Computed values

[DD-PBE0 on HSE06 geometries] zinc-blende gallium monoarsenide (F-43m), complex of a gallium monovacancy and interstitial hydrogen, charge 0, spin 1, about Cs symmetry, nucleus: As with 4 Ga at 2.45 to 2.48 Å, 4.08 Å from the atom with the most spin, mean of 2 alike (remark: the ground state is unsure): ⁷⁵As nuclear quadrupole coupling constant = 12.8 MHz, N↑ − N↓ in the atom's Voronoi cell = 0.044 electrons